DFT results

DFT-PBEsol gives Al4 Ga2 N3 P3 (Cm) (-1% biaxial strain parallel to (100)) a mean atomic volume of 15 Å³/atom.
HSEsol gives Ga2 Pt2 Sc1 Sr1 (P-3m1) a mean atomic volume of 20 Å³/atom.